Simulation summary

argutite (germanium dioxide), vacancy-assisted diffusion of substitutional Sn on Ge sites, path: the lowest for long-range travel along one line, charge -4 by r2SCAN (remark: a rival form or path lies close; not checked against measurements) -> lowest principal value of the migration dipole tensor, P_saddle − ⟨P_ground⟩ with the ground state averaged over its orientations (positive when it dilates the lattice) -12.0 eV, ΔP_2 (ΔP_1 ≤ ΔP_2 ≤ ΔP_3), principal values of the saddle-point elastic dipole minus the orientation-averaged ground-state dipole, positive = expansive -7.3 eV, largest principal value of the saddle-point elastic dipole tensor relative to the orientationally averaged ground-state dipole tensor (positive for lattice expansion) 20.8 eV
4H-silicon carbide in #186, Mg_Si–Si_C complex, 4H polytype, charge -1, spin 1/2, on the quasi-cubic site of C and the quasi-cubic site of Si, about C3v symmetry, nucleus: Mg with 4 C at 2.03 to 2.41 Å and 4 Si at 2.40 to 2.64 Å, part of the defect, 2.4 Å from the atom with the most spin by PBEsol on HSE06 geometries -> C_Q(²⁵Mg) 18.8 MHz, spin density integrated over the atom's Voronoi cell 0.072 electrons
amorphous indium gallium oxide with an atomic In:Ga ratio of 3:1, In atom (bonded to 6 O; 3.78 Å from the defect) at interstitial H (charge +1; as a hydroxyl; nearest metals Ga at 2.5 Å, In at 2.6 Å, In at 2.9 Å, In at 3.0 Å and In at 3.1 Å) by r2SCAN (remark: such values missed their lab check, which had only other elements; a learned potential made the glass) -> C_Q(¹¹⁵In) 280 MHz, asymmetry parameter of the nuclear quadrupole interaction 0.89
complex of one sulfur vacancy and 2 hydrogen atoms near the interface of amorphous SiO₂ on single-layer MoS₂, 1.5 Å into the monolayer MoS2 from interface 1 by HSE06+D3(BJ) (remark: one site in one model) -> total spin magnetic moment (q = +2) 0.00 Bohr magnetons